As measured, VN (B1, Fm-3m) has a bulk modulus of 268 GPa (film on MgO substrate). With r2SCAN, we obtain for rock-salt VN (Fm-3m) a B0 of 338 GPa.
With r2SCAN, we obtain for trigonal Ru4Rh (P-3m1) a lattice parameter a of 2.704 Å and a unit-cell edge length c of 21.38 Å.
Calculations on Ga substituting for Sn in ZrSnS2Se2 (P-1) (1 in 4) with r²SCAN+D3(BJ) yield a theoretical energy of the lowest unoccupied state relative to the highest occupied state of 0.000 eV.
With r²SCAN+D3(BJ), we obtain for a neutral titanium self-interstitial in hexagonal Ti3InN2 (P63/mmc) (48-atom cell, from the pure elements) a formation energy E_f of 6.4 eV.
Calculations on a neutral sulfur self-interstitial in monoclinic BaMgSiS4 (P21/m) (28-atom cell) with HSE06 yield a maximum displacement of a host atom from its unrelaxed position of 1.240 Å.
Calculations on a 2D sheet of tetragonal Eu3Bi2S4F4 (I4/mmm) (1 layer) with rVV10 yield a formation energy per atom of -2.4 eV atom⁻¹.
Calculations on a neutral interstitial carbon atom in hexagonal Sr2NiCuAs2 (P-6m2) (24-atom cell) with r2SCAN (remark: doubtful) yield a DOS within ~0.4 eV of EF of 0.327 states/eV per atom.
Calculations on a (001)-oriented monoclinic FeAs4 surface (C2/m) (18.6 Å film) with HSE06 (remark: doubtful: it includes the strain energy of another functional's geometry) yield a surface energy per unit area of 1.7 J/m².
Calculations on a neutral F vacancy in CsAgPbF6 (P312) (27-atom cell) with SOGGA yield a theoretical energy of the lowest unoccupied state relative to the highest occupied state of 0.214 eV.
Calculations on Co substituting for Ni in TiNiSb (F-43m) (1 in 8) with r2SCAN yield an energy of substitution of -0.3 eV.
Calculations on a (001)-oriented tetragonal LaAu4 surface (I4/mmm) (7.2 Å film) with PBEsol yield a vacuum work function of 3.8 eV.
With TASK, we obtain for a (11-20)-oriented rhombohedral ordered Mg0.4Cd0.6Se0.2Te0.8 surface (R3m) (4.5 Å film) an ionization potential (IP) of 6.0 eV.
Calculations on a neutral H interstitial in Hf2CrN3 (Immm) (30-atom cell, from the pure elements) with SOGGA11 (remark: doubtful: it includes the strain energy of another functional's geometry) yield a formation energy E_f of 2.5 eV.
Calculations on a (11-20)-oriented hexagonal MgPbSSe surface (P-6m2) (8.0 Å film) with r2SCAN yield a theoretical E_gap of 2.0 eV.
With PBEsol, we obtain for iron incorporated on the palladium sublattice (site 2 of 2) in TiAl3-type VPd3 (1 in 24) (remark: doubtful) an energy of substitution of 0.6 eV.
With rev-vdW-DF2, we obtain for orthorhombic AgHS (Aem2) a CBM effective mass of 0.52 m_e.
With optB88-vdW, we obtain for a thin film exposing the (100) face of PdNiP (about 14 Å thick (on the ordered crystal's own axes), with Pt for the outermost Ni) a DOS within ~0.2 eV of EF of 0.418 states/eV per atom.
With PET-OMAD-S (machine-learned potential), we obtain for a neutral Ta vacancy in Hf3TaC2N2 (Cmmm) (32-atom cell, from the pure elements) a formation energy E_f of 2.9 eV.
Calculations on Hf3ZrN3 (R3m) with r2SCAN yield a lattice parameter a of 3.205 Å, a unit-cell edge length c of 31.64 Å, a D_calc of 11.84 g/cm^3, a ⟨dNN⟩ of 2.258 Å and a minimum distance between any two atoms of 2.220 Å.
With r²SCAN+SOC, we obtain for In substituting for Ga (9-fold site) in CaNiGa6 (P4/mmm) (1 in 24) a DOS within ~0.4 eV of EF of 0.262 states/eV per atom.
Calculations on a neutral vacant aluminum site in tetragonal Y3Au2Al (P4/mmm) (24-atom cell, from the pure elements) with r2SCAN yield a formation energy E_f of 1.4 eV.
With HSE06, we obtain for a (100)-oriented monoclinic ordered Cd0.4Zn0.6S0.2Se0.8 surface (C2) (18.2 Å film) a theoretical E_gap of 1.7 eV.
Calculations on Ba3AsPO2Se6 (P3m1) with r2SCAN yield a formation energy per atom of -1.6 eV atom⁻¹.
Calculations on a (001)-oriented orthorhombic ScGe2 surface (Cmcm) (3.8 Å film) with BEEF-vdW yield a DOS within ~0.2 eV of EF of 0.230 states/eV per atom.